Calculated properties

Task: estimate the DFT-PBEsol result for S substituting for Al at the Σ5 (310)[001] symmetric tilt grain boundary in θ-CuAl2 (1.1 solutes per nm² of boundary) (remark: not checked against measurements; may include another fault beside the boundary).
Answer: segregation energy from the same sort of site in bulk CuAl$_2$ (negative if bound) at the most stable site -1.05 eV